{"compound": "In6TeO12", "space_group": "R-3, No. 148", "system": "at T = 300 K", "method": "r²SCAN", "100 × F_cubic/F_harmonic at classical thermal displacements": 14, "Γ_4ph as a percentage of Γ_total for heat-carrying phonons": 14, "coherences' conductivity κ_C as a percentage of total lattice thermal conductivity": 10}
{"compound": "Ti7Ga2O6", "space_group": "C2/m, No. 12", "system": "at T = 300 K", "method": "r²SCAN", "phonon frequency at which cumulative κ_lat reaches 50% of the total [1/cm]": 89, "phonon frequency at which cumulative κ_lat reaches 90% of the total [1/cm]": 219}
{"compound": "MnPb8Si6O21", "space_group": "R-3c, No. 167", "method": "r²SCAN+U", "phonon cutoff frequency [1/cm]": 993, "highest longitudinal-optic mode frequency at the Brillouin zone centre [1/cm]": 992, "mean phonon frequency [1/cm]": 382, "Debye temperature Θ_D based on the mean phonon frequency ⟨ω⟩ [K]": 734, "widest phononic band gap [1/cm]": 147, "energy of zero-point lattice vibrations [meV/atom]": 71.1}
{"compound": "Sn5Se7", "space_group": "C2/m, No. 12", "method": "r²SCAN+rVV10", "F_vib(50 K) [meV/atom]": 19, "F_vib(100 K) [meV/atom]": 12, "F_vib(200 K) [meV/atom]": -16, "F_vib(298 K) [meV/atom]": -56, "F_vib(600 K) [meV/atom]": -223, "F_vib(1000 K) [meV/atom]": -505}